{"formula": "MgGeP2 (110) [I-42d] grown on RbDyO2 (10-11) [R-3m]", "xc": "r2SCAN+rVV10 with HSE06 band edges", "remark": "4f levels left out", "barrier height for holes going from MgGeP2 to RbDyO2 [eV]": 2.69, "barrier height for electrons going from RbDyO2 to MgGeP2 [eV]": -0.264}
{"formula": "Pmc21 ScAlN2(010) [wurtzite (10-10)] on R-3c Al2O3(01-12)", "xc": "r2SCAN+rVV10 with HSE06 band edges", "barrier height for holes going from ScAlN2 to Al2O3 [eV]": 1.92, "barrier height for electrons going from Al2O3 to ScAlN2 [eV]": -2.07}
{"formula": "Cs2S (001) [Pnma] grown on Si (100) [Fd-3m], coincidence cell 2", "xc": "r2SCAN+rVV10 with HSE06 band edges", "barrier height for holes going from Cs2S to Si [eV]": -1.32, "barrier height for electrons going from Si to Cs2S [eV]": 0.785}
{"formula": "GaN (10-10) [P63mc] grown on Cu2CdGeS4 (110) [Pmn21]", "xc": "r2SCAN+rVV10 with HSE06 band edges", "barrier height for holes going from GaN to Cu2CdGeS4 [eV]": -0.630, "barrier height for electrons going from Cu2CdGeS4 to GaN [eV]": 0.872}
{"formula": "BaGeF6 (01-12) [R-3m] grown on GaAsO4 (01-12) [P3121]", "xc": "r2SCAN+rVV10 with HSE06 band edges", "barrier height for holes going from BaGeF6 to GaAsO4 [eV]": -1.55, "barrier height for electrons going from GaAsO4 to BaGeF6 [eV]": 1.70}
{"formula": "Sc2S3 (001) [Fddd] grown on MgSc2S4 (110) [Fd-3m]", "xc": "r2SCAN+rVV10 with HSE06 band edges", "barrier height for holes going from Sc2S3 to MgSc2S4 [eV]": 0.745, "barrier height for electrons going from MgSc2S4 to Sc2S3 [eV]": 0.0684}
{"formula": "Cu2HgGeS4 (103) [I-42m] grown on CuInS2 (103) [I-42d]", "xc": "r2SCAN+rVV10 with HSE06 band edges", "barrier height for holes going from Cu2HgGeS4 to CuInS2 [eV]": 0.0499, "barrier height for electrons going from CuInS2 to Cu2HgGeS4 [eV]": -0.0551}
{"formula": "NaI (110) [Fm-3m] grown on GaAs (110) [F-43m]", "xc": "r2SCAN+rVV10 with HSE06 band edges", "barrier height for holes going from NaI to GaAs [eV]": -1.43, "barrier height for electrons going from GaAs to NaI [eV]": 1.73}
{"formula": "P63/mmc MgMoN2(10-14) on Fm-3m MgO(100), fit 2", "xc": "r2SCAN+rVV10 with HSE06 band edges", "barrier height for holes going from MgMoN2 to MgO [eV]": 3.44, "barrier height for electrons going from MgO to MgMoN2 [eV]": -1.97}
{"formula": "F-43m CdTe(110) on F-43m Li2AgSb(110)", "xc": "r2SCAN+rVV10 with HSE06 band edges", "barrier height for holes going from CdTe to Li2AgSb [eV]": -1.74, "barrier height for electrons going from Li2AgSb to CdTe [eV]": -1.12}
{"formula": "GeS (100) [Pnma] grown on ZrO2 (101) [P42/nmc], coincidence cell 2", "xc": "r2SCAN+rVV10 with HSE06 band edges", "barrier height for holes going from GeS to ZrO2 [eV]": 3.52, "barrier height for electrons going from ZrO2 to GeS [eV]": -0.484}
{"formula": "CdTe (110) [F-43m] grown on LuNbO4 (110) [C2/c]", "xc": "r2SCAN+rVV10 with HSE06 band edges", "barrier height for holes going from CdTe to LuNbO4 [eV]": 1.97, "barrier height for electrons going from LuNbO4 to CdTe [eV]": -1.95}
{"formula": "Immm LiC(101) on Fd-3m Ge(110)", "xc": "r2SCAN+rVV10 with HSE06 band edges", "barrier height for holes going from LiC to Ge [eV]": -2.93, "barrier height for electrons going from Ge to LiC [eV]": 1.04}
{"formula": "GaO2H (100) [Pnma] grown on BaSnO3 (100) [Pm-3m]", "xc": "r2SCAN+rVV10 with HSE06 band edges", "barrier height for holes going from GaO2H to BaSnO3 [eV]": -0.964, "barrier height for electrons going from BaSnO3 to GaO2H [eV]": 1.98}
{"formula": "PbS (100) [Fm-3m] grown on Ca4Al6O13 (100) [I-43m]", "xc": "r2SCAN+rVV10 with HSE06 band edges", "barrier height for holes going from PbS to Ca4Al6O13 [eV]": 2.66, "barrier height for electrons going from Ca4Al6O13 to PbS [eV]": -2.49}
{"formula": "HfO2 (111) [Fm-3m] grown on InSb (111)A [F-43m]", "xc": "r2SCAN+rVV10 with HSE06 band edges", "barrier height for holes going from HfO2 to InSb [eV]": -4.16, "barrier height for electrons going from InSb to HfO2 [eV]": 1.18}